Computed values

Cu2PtO5(100) slab (C2/c), terminated by O over Cu; r2SCAN meta-GGA; outer atoms move out from slab middle (O) -0.08 Å
Magnéli phase V5O9(10-2) slab (P-1), terminated by half a plane of O over 2 O and O; r2SCAN meta-GGA; outer atoms move out from slab middle (O) -0.01 Å
K2Sn(NH2)6(10-11) slab (R-3), terminated by H over NH2; r2SCAN meta-GGA; outer atoms move out from slab middle (H) 0.12 Å
A15 Cr3Ge(211) slab, terminated by Cr over CrGe; r2SCAN meta-GGA; outer atoms move out from slab middle (Cr) 0.02 Å